Simulation summary

crystal, symmetry, method, remark, energy of mixing from MgZn2O3 and CdZn2O3 in the Cm structure [meV/atom]
CdMgO6Zn4, "Cm, monoclinic", r²SCAN, doubtful: it includes the strain energy of another functional's geometry, -1.247